First-principles data

Formula; Case; Method; Remark; Binding energy of occupied level 13 (counted from the highest, with levels of like energy grouped) [eV]; Binding energy of occupied level 14 (counted from the highest, with levels of like energy grouped) [eV]; Binding energy of occupied level 15 (counted from the highest, with levels of like energy grouped) [eV]; Binding energy of occupied level 16 (counted from the highest, with levels of like energy grouped) [eV]; Binding energy of occupied level 17 (counted from the highest, with levels of like energy grouped) [eV]; Binding energy of occupied level 18 (counted from the highest, with levels of like energy grouped) [eV]
gaseous TiF4(py); name: tetrafluoro(pyridine)titanium; G0W0@ωB97X-D3(BJ)//ωB97X-D3(BJ); not checked against measurements; 16.0; 17.1; 17.2; 18.8; 21.5; 25.2